We ran r²SCAN+rVV10 on ZrO2 + 6.25 at.% La + 3.12 at.% W (cation basis), orthorhombic Pbca, antipolar (fully relaxed, single Zr29La2WO64 SQS) and found that its ECN(O) is 3.3 and its d_mean(O), bond length is 2.144 angstrom.
We ran r²SCAN+rVV10 on wurtzite Zn0.67Mg0.33O doped with La (4.17% of cation sites), charge-compensated by cation vacancies (2.08% of cation sites) (fully relaxed, single Zn29Mg16La2O48 SQS) and found that its ECN(O) is 3.8 and its d_mean(O), bond length is 1.976 angstrom.
We ran r²SCAN+rVV10 on Zn0.67Mg0.33O in the NaCl (B1) structure containing 4.17% beryllium on the metal sites (fully relaxed, single Zn30Mg16Be2O48 SQS) and found that its ECN(O) is 5.3 and its d_mean(O), bond length is 2.056 angstrom.
We ran r²SCAN+rVV10 on vacancy-compensated Gd-doped Pca2₁ Hf0.5Zr0.5O2, Gd on 12.5% of cation sites and vacancies on 3.12% of O sites (εxx = εyy = 0% referred to the polar phase's (111) plane, this phase's own lowest-energy orientation, one SQS realization, Hf14Zr14Gd4O62) and found that its ECN(O) is 3.3 and its d_mean(O), bond length is 2.147 angstrom.